O interstitial near the o-HfO2(100)/a-SiO2 interface, 5.6 Å into the orthorhombic HfO2 from interface 2, bonded to 3 Hf + 1 O at charge 0, bonded to 3 Hf at charge -2
functional: HISS
remark: one site in one model; a metastable level in HSE06; the same calculation in HSE06 missed its lab check
transition level above valence band of orthorhombic HfO2 (0/-1): 3.59 eV
transition level above valence band of orthorhombic HfO2 (-1/-2): 2.33 eV

reaction AlH2(iPr-amd)* → AlH(iPr-amd)* + H* on Al-terminated Ni2Al3(10-11), iPr-amd: N,N'-diisopropylacetamidinate
functional: harmonic transition-state theory on RPBE//rev-vdW-DF2
log10 of the forward rate constant in s⁻¹ (200 °C): 13.0
log10 of the forward rate constant in s⁻¹ (300 °C): 13.1
log10 of the forward rate constant in s⁻¹ (400 °C): 13.1
log10 of the backward rate constant in s⁻¹ (300 °C, per site at unit coverages): 8.1
log10 of the reaction probability per collision from the gas (300 °C): -6.5

the reaction MoO2Br2* → MoOBr2* + O* on Mo(321) precovered with 5.4 Si per nm², 1.11 nm² cell
functional: harmonic transition-state theory on optB88-vdW//rev-vdW-DF2
remark: the same calculation in rev-vdW-DF2 missed its lab check on clean surfaces' barriers; it may split as it lands; may be too fast, as any rise to the separated fragments isn't counted
log10 of the forward rate constant in s⁻¹ (200 °C): 9.2
log10 of the forward rate constant in s⁻¹ (300 °C): 9.8
log10 of the forward rate constant in s⁻¹ (400 °C): 10.3

4H-SiC [P63mc], S on C's site next to interstitial N, 4H polytype, charge 0, spin 1/2, on the hexagonal site of C, about C1 symmetry, nucleus: C with 4 Si at 1.88 to 1.89 Å, 3.58 Å from the atom with the most spin
functional: HSE06
remark: this charge is never the stable one
isotropic ¹³C hyperfine coupling a: 27.1 MHz
axial ¹³C hyperfine coupling b (A∥ = a + 2b): 0.19 MHz
net spin on the atom (in its Voronoi cell): 0.005 electrons
net s spin on the atom (in its PAW sphere): 0.004 electrons

amorphous In-Ga-Zn-O (In:Ga:Zn = 1:1:4), O atom (bonded to 2 In and 2 Zn; 2.29 Å from the defect) at an O vacancy with one H 3.6 Å away (charge -1; as H on metal; the missing O was bonded to 2 In and 2 Zn; the metals nearest to the vacant site are In at 1.8 Å, In at 2.1 Å, Zn at 2.3 Å, Zn at 2.4 Å and In at 3.5 Å)
functional: r2SCAN
remark: not checked against measurements; a learned potential made the glass; it may ionize in a larger cell; metals trap two of the electrons, and in HSE06 such forms are almost never as stable as charge +1; without the cell's charged background, about 0.2 eV higher per unit of positive charge; with the core hole its sign may differ
initial-state O 1s binding-energy shift (relative to its element's mean in the defect-free film): -0.58 eV
initial-state O 1s binding-energy shift (relative to the same atom without the defect): -0.24 eV

p(2×2)-O on Ir(111) at a quarter monolayer in fcc hollows, band of the bend of OH bonded to two Ir (mixed with the bend of CH bonded to two C and Ru; the higher in wavenumber of 2 such; one mode per cell) at the reacting site after the step RuCp2 → C10H9Ru* + H* (RuCp2 dissociates at a C-H bond of a ring), 1.0 nm² cell
functional: PBEsol
remark: such values missed their lab check in r2SCAN+rVV10; the product may have lower forms
harmonic wavenumber: 861 cm-1

initially bare α-MoO3(010) slab carrying 10.8 adsorbed HF per nm², 1.29 nm² cell
functional: r²SCAN+rVV10
remark: a rebuilt layer, which a real surface needn't reach; the slab may be too thin
mean Bader charge after the modification (surface Mo bonded to 1 F of the added atoms): 2.89 e

indium gallium oxide (amorphous, 1 In per 2 Ga), O atom (bonded to 3 Ga; 2.83 Å from the defect) at an O vacancy holding two H (charge +2; as one H on metal and a hydroxyl; the missing O was bonded to 3 Ga; nearest metals Ga at 2.0 Å, Ga at 2.1 Å, Ga at 2.3 Å, Ga at 2.8 Å and Ga at 3.1 Å)
functional: LAK on r²SCAN geometries
remark: such values missed their lab check; a learned potential made the glass
quadrupole coupling C_Q of ¹⁷O: 5.28 MHz

IrCl3 on Si-terminated IrSi(011) (cell axes b < a < c) pre-covered with 8.3 I/nm², 1.57 nm² cell
functional: rev-vdW-DF2
remark: the layer rearranges into a higher form than its reference, and a lower one may exist; it may split as it lands
shortest bond from adsorbate Ir to surface Si: 2.29 Å
shortest bond from adsorbate Ir to surface Ir: 2.80 Å
shortest bond from adsorbate Cl to surface Si: 2.38 Å
longest Ir-Cl bond length within the adsorbate: 2.57 Å

bilayer of GaSe-type In2SeTe (Te-In-In-Se from the bottom) on GaSe-type In2SeTe (Se-In-In-Te from the bottom) with its upper layer shifted 1/6 of the cell's long diagonal from AbbA AccA stacking, sites lettered from the bottom, anions in capitals, AbbA BaaB is at 1/3
functional: r²SCAN+rVV10
remark: not checked against measurements
energy relative to AbbA BaaB stacking: 57.47 meV per unit cell
interlayer spacing between the facing atomic planes: 3.869 Å

O-precovered Pt(111) (quarter monolayer, fcc hollows, 2×2), etch step *Pt + *OH + HBr(g) → *Pt-Br + H2O(g) (HBr turning OH into H2O; once the site has reacted with 1 HBr), 1.07 nm² cell
functional: r²SCAN+rVV10
remark: not checked against measurements; a higher saddle may lie on the way; its electronic state is in doubt; no saddle was found; the barrier from the intact adsorbed state is unknown
overall barrier (largest rise from any state to a later one, desorption included): 0.50 eV

amorphous HfOF2, reaction Hf* + 4 F* + 4 SiH4(g) → Hf vacancy + HfH4(g) + 4 SiH3F(g) at a top Hf atom (originally bonded to 6 F), 1.39 nm² cell
functional: ωB97M-V//r²SCAN+rVV10
remark: r2SCAN+rVV10 missed its lab check on which materials etch; one site of one small amorphous model
overall reaction energy per atom removed: 7.66 eV

α-cristobalite SiO2(101) with 4.9 single silanols per nm², band of the antisymmetric deformation of CH3 bonded to N (12 modes per cell) at the reacting site after the step O-H* + HfCp(NMe2)3 → O-Hf(NMe2)3* + CpH, 1.6 nm² cell
functional: r²SCAN+rVV10
remark: such values missed their lab check in r2SCAN+rVV10; the product may have lower forms
harmonic wavenumber of the band's lowest mode: 1457 cm-1
harmonic wavenumber of the band's highest mode: 1509 cm-1
harmonic wavenumber (as seen by a field normal to the surface): 1485 cm-1
harmonic wavenumber (as seen by a field parallel to the surface): 1478 cm-1

Al interstitial in a-MoN, relaxed from the largest voids, mean over sites
functional: PBEsol on r²SCAN geometries
remark: the same calculation in r2SCAN missed its lab check; a learned potential made the glass; other atoms move most in some hops; single hops understate the barrier to diffusion
solution energy at the easiest hop's saddle (against bulk Al): 0.43 eV

fluorinated monoclinic HfO2(-111) surface with 18.3 F atoms per nm², one impact of a neutral 50 eV Ne atom, incident along the normal, aimed at a point 0.1 Å from the highest Hf atom, on a line that passes 0.54 Å from F 1.8 Å above the top and 0.10 Å from Hf at the top, slab at 0 K, depths below the host's highest atom, negative above it
functional: r²SCAN molecular dynamics
remark: one trajectory, not a mean
distance from the projectile to its nearest atom (at 26 fs): 1.66 Å
distance from the projectile to its nearest atom (at 46.9 fs): 2.05 Å
distance from the projectile to its nearest atom (at 66.9 fs): 2.24 Å
distance from the projectile to its nearest atom (at 80.2 fs): 2.30 Å
distance from the projectile to its nearest atom (at 100 fs): 3.15 Å

hydroxylated hexagonal La2O3(0001), with 10.0 OH per nm², C atom (in C3H7AlO; bonded to 3 H and C; one of 2 alike) of the adsorbed product of the step O-H* + O-AlMe(OiPr)* → (O)2Al(OiPr)* + CH4 (earlier: AlMe2(OiPr) monomer binds at O-H and loses Me as CH4), coverage 0.83 per nm²
functional: PBEsol ΔSCF on r²SCAN+rVV10 geometries
remark: its lab check passed, but had no case like this; one of several forms of this termination; the surface is metastable, as it has a lower form; the product may have lower forms; a little less sure, as it converged slowly
core-level C 1s binding energy (from the vacuum level of the adsorbate-free surface, calibrated to one measured line): 289.12 eV